Calculated properties

* the reactant complex of the gas-phase reaction Ru(C2H5)Cp(CO)2 + Si(OH)(OSiH3)3 → Ru(OSi(OSiH3)3)Cp(CO)2 + C2H6, singlet; second reactant: a molecular model of a lone silanol; surface modeled: silica: ωB97X-D3(BJ) Ru-C internuclear distance for the bond broken in going from reactants to products 2.14 Å, Mayer bond order (MBO) of the Ru–C bond cleaved during the reaction 0.90, H-O internuclear distance for the bond broken in going from reactants to products 0.97 Å, Mayer bond order (MBO) of the H–O bond cleaved during the reaction 0.88, r_Ru–O (bond formed during the reaction) 3.81 Å, Ru-O Mayer bond order (bond formed by the reaction) 0.00